DFT results

Ag (Im-3m)
functional: GGA-PBEsol
remark: doubtful
electronic density of states near the Fermi level (within about 0.4 eV): 0.283 states/eV per atom

PbAs2O6 (P-31m)
functional: GGA-PBE
unit-cell edge length a: 4.976 Å
length of lattice vector c: 5.561 Å
volumetric mass density: 6.309 g/cm^3
mean distance to the closest neighbouring atom: 1.952 Å
average distance between As and its 6 nearest neighbours: 1.873 Å
experiment: a = 4.87, c = 5.49 Å (PbSb2O6 type), density 6.42 g/cm³ (288 K)

Sn3SSe5 (P3m1), neutral Se vacancy (site 5 of 5), 36-atom cell, from the pure elements
functional: vdW-DF-cx
remark: doubtful: it includes the strain energy of another functional's geometry
defect formation energy: 1.25 eV

Sn2S3Se (Cm), sheet, 1 layer
functional: DFT-LDA
average electron effective mass: 0.35 m0

ScInGa2O6 (R3), neutral vacant Ga site (site 1 of 2), 40-atom supercell
functional: GGA-PBEsol
computed max. energy gap near E_F: 2.761 eV
computed HOMO-LUMO energy gap ΔE_HL: 0.000 eV

In2GeSiO7 (Cm)
functional: revPBE
average electron effective mass: 0.30 m0

ordered ZrSe0.5S1.5, 2D form
functional: GFN1-xTB (tight binding)
average electron effective mass: 1.57 m0

ordered W0.5Mo0.5Te2 (Pmma), 2D form, 1-layer-thick film
functional: rev-vdW-DF2
electron affinity: 3.87 eV

ordered Zn0.75Cd0.25Te (P-43m)
functional: GGA-PBEsol
computed electronic band gap: 1.01 eV

Sb2Se2Te (R3m), As incorporated on the Te sublattice, 1/7 substitution
functional: PBE+D3(BJ)
computed HOMO-LUMO energy gap ΔE_HL: 0.000 eV

(110)-oriented CsTlClI surface (P4mm), 13.7 Å slab
functional: WC
computed E_g (direct): 3.041 eV

In, thin (111)-oriented layer, around 10 angstroms thick, outermost indium swapped out for lead
functional: r²SCAN
WF: 3.72 eV

(010)-oriented ZrTiNbN3 surface (Imm2), 6.6 Å slab
functional: SevenNet-0 (machine-learned potential)
surface energy: 1.12 J/m2

(010)-oriented CsGeBr2Cl surface (Cm), 12.0 Å slab
functional: GGA-PBE
electron affinity: 3.25 eV

Ag2ClBr (R-3m), Zn substituting for Ag, under -1.5% of biaxial strain in the (0001) plane ({111} on the underlying cubic axes), 25% Zn
functional: HSE06+D3(BJ)
remark: doubtful
total spin moment per cell: 0.497 Bohr magnetons
maximum local spin moment: 0.197 Bohr magnetons

(100)-oriented C54 TiGe2 surface, 4.9 Å slab
functional: r²SCAN
surface energy: 0.94 J/m2